Simulation summary

[PBE] Ru11Co (Pmm2): a-axis lattice constant = 2.714 angstrom, cell length b = 12.77 angstrom, length of lattice vector c = 4.684 angstrom, D_calc = 11.98 g/cm^3, average nearest-neighbor distance ⟨dNN⟩ = 2.627 angstrom
[r2SCAN] Ge2Sb2Te5 (Cm), +2.4% biaxial strain in the (100) plane: a-axis lattice constant = 13.88 angstrom, cell length b = 6.229 angstrom, length of lattice vector c = 9.821 angstrom, D_calc = 5.817 g/cm^3, average nearest-neighbor distance ⟨dNN⟩ = 2.820 angstrom, shortest Te–neighbor distance in the first coordination shell = 2.723 angstrom; vs measured: unstrained Ge2Sb2Te5 (trigonal, P-3m1): density = 6.35 g/cm³ (single crystal, X-ray density)
[PBE+D3(BJ)] trigonal TiReS3Se (P3m1): a-axis lattice constant = 3.287 angstrom, length of lattice vector c = 23.39 angstrom, D_calc = 6.209 g/cm^3, average nearest-neighbor distance ⟨dNN⟩ = 2.425 angstrom, shortest Ti–neighbor distance in the first coordination shell = 2.401 angstrom, first-shell Ti bond distance (max.) = 2.539 angstrom
[PBE+U] orthorhombic EuRe2BSi (Cmcm): a-axis lattice constant = 4.216 angstrom, cell length b = 10.68 angstrom, length of lattice vector c = 7.474 angstrom